compound; space group; case; expt.; functional; result
CaPd5Ge2; Immm; (100) surface; -; DFT (r2SCAN); surface energy γ 1.22 J/m²
hexagonal diamond elemental silicon; P6₃/mmc; -; Si (Fd-3m): density = 2.34 g/cm³ (approximate), cohesive energy = 108 kcal/mol (298 K); r2SCAN+rVV10; "volumetric mass density 2.33 g/cc; energy relative to competing phases 13 meV/atom; cohesive energy E_c 4.81 eV atom⁻¹"
Ag₂MgGeTe₄; I-42m; -; -; r2SCAN+rVV10; net spin moment 0.00 Bohr magnetons per atom
LiTl₂CuSe₄; I-4; (213) slab; -; DFT (r2SCAN); surface energy γ 0.41 J/m²